PBE0-D3(BJ)//ωB97X-D3(BJ) predicts that the gas-phase dissociation Ta(NtBu)Cl → Ta(NtBu) + Cl (remark: not checked against measurements) has a 0 K bond dissociation energy of 4.61 eV.
RPBE//rev-vdW-DF2 gives the F-transfer step from adsorbed MoF2 to the Mo(111) surface, MoF2* → MoF* + F* an activation energy (E_a) relative to the adsorbed reactant state of 0.21 eV.
RPBE gives the Si monovacancy on C40 TaSi2(10-11) with Si termination (terminating atoms displaced, lowest energy found at the periodicity of the truncated bulk) (remark: not checked against measurements; its lowest form is 2 × Si vacancy plus Si adatom) an effective formation energy at 300 °C relative to the stoichiometric bulk crystal of 0.39 eV.
r²SCAN-D4//PBE0-D3(BJ) predicts that the gas-phase reaction SnH3Me → SnH3 + Me has a bond strength as the dissociation enthalpy at T = 298 K of 262.9 kJ mol⁻¹.
transition-state theory on HSE06-D3(BJ)//r²SCAN+rVV10 predicts that the reaction O-H* + MoO2Cl2 → O-MoO2Cl* + HCl at a full inhibitor layer of butyltrihydroxysilane (bound by Si(nBu)(OH)3 + H* → SiC4H11O2* + H2O; 2.8 per nm²), less one molecule per cell, on amorphous SiO2 with 4.1 OH per nm² (1.45 nm² cell, gas at 10 Pa) (remark: not checked against measurements; one patch of a glass that a learned potential made; the slab has a lower form; with estimated vibrations) has a log10 of the net rate per site in s⁻¹ at 250 °C, ignoring competing reactions of 4.1, a log10 of the net rate per site in s⁻¹ at 400 °C, ignoring competing reactions of 3.3 and a log10 of the net rate per site in s⁻¹ at 550 °C, ignoring competing reactions of 2.5.
DD-r²SCAN predicts that Te_O in monoclinic HfO2 (P21/c) (at the O site with 4 Hf neighbors (average distance 2.20 Å), spin moment 0 μB in the +4 charge state and 1 μB in the +3 charge state) (remark: it has rearranged away from the named sites; one charge is never the lowest (negative U); an unsure charge correction) has a configuration coordinate displacement ΔQ for the +4/+3 transition of 3.87 amu^½ Å and a maximum atomic displacement between charge states +4 and +3 of 0.26 Å.
r²SCAN+rVV10 gives one Sb atom on an ideal, vacancy-free GaS ML membrane (freestanding) (at the site where it adsorbs) (remark: this method missed its lab check) a magnitude of z relative to the sheet midplane of 5.51 Å.
r²SCAN+rVV10 predicts that 5-atom Mn nucleus on a W(110) substrate (most stable structure located, not reacted with the substrate) (remark: this method missed its lab check) has a binding energy per atom relative to isolated adatoms (positive = bound) of 0.23 eV, an energy cost of splitting off one atom as an isolated adatom of 0.37 eV, an E_bind per atom, free-atom reference (positive = stable) of 3.74 eV and an E_frag (3 + 2 atoms, fragments adsorbed) of 0.53 eV.